First-principles data

Compound, System, Theory, Remark, Surface work function prior to functionalisation [eV]
bare Al(111), "ordered monolayer of the carboxylic acid C9H18O2 (R-COOH → RCOO* + ½ H2, R = octyl), 3.63 molecules per nm², 1 per cell", r2SCAN+rVV10 on rev-vdW-DF2 geometries, not checked against measurements, 4.17
bare Ni(111) surface, "ordered monolayer of the phosphonic acid C12H24F3O3P (R-PO(OH)2 → RPO3H* + ½ H2, R = 12,12,12-trifluorododecyl), molecular coverage 4.81 nm⁻², 1 per periodic cell", optB88-vdW on rev-vdW-DF2 geometries, not checked against measurements; noisy by about 0.05 eV, 5.39
bare W(110), "ordered monolayer of the carboxylic acid C12H22O2 (R-COOH → RCOO* + ½ H2, R = undec-10-enyl), 4.72 molecules per nm², 1 per cell", BEEF-vdW on rev-vdW-DF2 geometries, not checked against measurements, 5.07
bare Ag(111) surface, "ordered monolayer of the amine C18H39N (R-NH2 → RNH2*, R = octadecyl), molecular coverage 3.97 nm⁻², 2 per periodic cell", BEEF-vdW on rev-vdW-DF2 geometries, not checked against measurements, 4.67
bare Ir(111) surface, "ordered monolayer of the thiol C6H6S (R-SH → RS* + ½ H2, R = phenyl), molecular coverage 4.49 nm⁻², 2 per periodic cell", optB88-vdW on rev-vdW-DF2 geometries, not checked against measurements; noisy by about 0.05 eV, 5.77
"bare CoSi2(111), ending in a Si-Co-Si trilayer", "ordered monolayer of the amine C6H7N (R-NH2 → RNH2*, R = phenyl), molecular coverage 3.28 nm⁻², 2 per periodic cell", rev-vdW-DF2, not checked against measurements, 5.32
clean RuO2(110), "ordered monolayer of the alcohol C8H18O (R-OH → RO* + H*, R = octyl, H* on a surface anion), molecular coverage 5.1 nm⁻², 2 per periodic cell", optB88-vdW on rev-vdW-DF2 geometries, not checked against measurements; r2SCAN+rVV10's magnetism here may be an artefact; noisy by about 0.05 eV, 5.75
bare Ta(110), "ordered monolayer of the phosphonic acid C18H39O3P (R-PO(OH)2 → RPO3* + H2, R = octadecyl), 3.72 molecules per nm², 2 per cell", optB88-vdW on rev-vdW-DF2 geometries, not checked against measurements; noisy by about 0.05 eV, 4.99